## (OH + H)/Si(100)-(2×1) at one pair per dimer with all OH along the same edge of the row, reaction O-H* + O-Sn(NMe2)3* → (O)2Sn(NMe2)2* + HNMe2 (later ligand exchange; following O-H* + Sn(NMe2)4 → O-Sn(NMe2)3* + HNMe2; the grafted Sn is bonded to one O of the surface), lateral cell size 1.18 nm²
r2SCAN+rVV10 results
remark: may be largely strain
Δμ$_{z}$ per cell (z outward, surface after the step minus surface before, any gaseous product removed): -0.08 e Å